First-principles data

orthorhombic CdTl2Te2 in Ibam by r2SCAN+rVV10 → density 7.36 g/cm³, cohesive energy 2.57 eV/atom